{"formula": "trigonal BW₂", "sg": "No. 154", "experimental value": "BW2 (I4/mcm): density 17.09 g/cm³", "xc": "DFT (r2SCAN)", "mass density [g/cm^3]": 17.07, "E_hull (compound itself excluded from the hull) [meV per atom]": 12, "cohesive energy [eV per atom]": 7.63, "N(E_F) [per eV per atom]": 0.51}